r2SCAN gives TaLiO2 (P63/mmc) a ρ_calc of 9.63 g/cm3, a ΔE vs. competing phases of -28 meV atom⁻¹ and a cohesive energy Ec of 6.39 eV atom⁻¹.
r2SCAN+rVV10 gives Ru5Rh4 (I4/mmm) a ρ_calc of 12.54 g/cm3, a ΔE vs. competing phases of 35 meV atom⁻¹, a cohesive energy Ec of 6.27 eV atom⁻¹ and a D(EF) of 0.86 per eV per atom.
Measurements on B (R-105 (rhombohedral), R-3m) find a density of 2.35 g/cm³ (single crystal). Measurements on B (β-rhombohedral, R-3m) find a cohesive energy of 570 kJ/mol, or 5.91 eV per atom (sublimation enthalpy). r2SCAN gives alpha-B (R-3m) a ρ_calc of 2.48 g/cm3, a ΔE vs. competing phases of 0 meV atom⁻¹ and a cohesive energy Ec of 6.19 eV atom⁻¹.
r2SCAN predicts that Na2Zn3Al (R-3m) has a ρ_calc of 4.00 g/cm3, a ΔE vs. competing phases of 27 meV atom⁻¹, a cohesive energy Ec of 1.73 eV atom⁻¹ and a D(EF) of 0.30 per eV per atom.
r2SCAN gives Ti2ZnN (P63/mmc) a ρ_calc of 5.59 g/cm3, a ΔE vs. competing phases of 38 meV atom⁻¹, a cohesive energy Ec of 5.04 eV atom⁻¹ and a D(EF) of 0.47 per eV per atom.
r2SCAN predicts that RuSrO4 (P2/c) has a ρ_calc of 5.11 g/cm3, a ΔE vs. competing phases of 35 meV atom⁻¹ and a cohesive energy Ec of 5.00 eV atom⁻¹.
r2SCAN gives Al2MgSiN4 (I-42m) a ρ_calc of 3.22 g/cm3, a ΔE vs. competing phases of 42 meV atom⁻¹ and a cohesive energy Ec of 5.55 eV atom⁻¹.
r2SCAN gives PbBaTeO6 (P312) a ρ_calc of 6.29 g/cm3, a ΔE vs. competing phases of -27 meV atom⁻¹ and a cohesive energy Ec of 4.33 eV atom⁻¹.
r2SCAN gives CuTi4O2 (C2/m) a ρ_calc of 5.52 g/cm3, a ΔE vs. competing phases of 191 meV atom⁻¹, a cohesive energy Ec of 5.57 eV atom⁻¹ and a D(EF) of 0.56 per eV per atom.
r2SCAN predicts that AlTbH6 (R-3) has a ρ_calc of 4.76 g/cm3 and a ΔE vs. competing phases of 29 meV atom⁻¹.
r2SCAN predicts that TaTi2La2RbO10 (P4mm) has a ρ_calc of 5.84 g/cm3, a ΔE vs. competing phases of 24 meV atom⁻¹ and a cohesive energy Ec of 6.77 eV atom⁻¹.
r2SCAN gives CaPdIn (Pnma) a ρ_calc of 6.39 g/cm3, a ΔE vs. competing phases of -26 meV atom⁻¹, a cohesive energy Ec of 3.63 eV atom⁻¹ and a D(EF) of 0.44 per eV per atom.
Measurements on InP (F-43m) find a density of 4.78 g/cm³ (single crystal, 298 K) and a cohesive energy of 3.48 eV per atom. r2SCAN+rVV10 gives zinc blende InP (F-43m) a ρ_calc of 4.75 g/cm3, a ΔE vs. competing phases of -251 meV atom⁻¹ and a cohesive energy Ec of 3.45 eV atom⁻¹.
r2SCAN+rVV10 predicts that PbMgCa (Pnma) has a ρ_calc of 5.49 g/cm3, a cohesive energy Ec of 2.95 eV atom⁻¹ and a D(EF) of 0.045 per eV per atom.
PBEsol predicts that Sc3Sb2Se (Immm) has a ρ_calc of 5.54 g/cm3, a ΔE vs. competing phases of 17 meV atom⁻¹ and a D(EF) of 0.38 per eV per atom.
r2SCAN predicts that Mo2ZrHf (Fm-3m) has a ρ_calc of 10.44 g/cm3, a ΔE vs. competing phases of 213 meV atom⁻¹, a cohesive energy Ec of 5.74 eV atom⁻¹ and a D(EF) of 1.71 per eV per atom.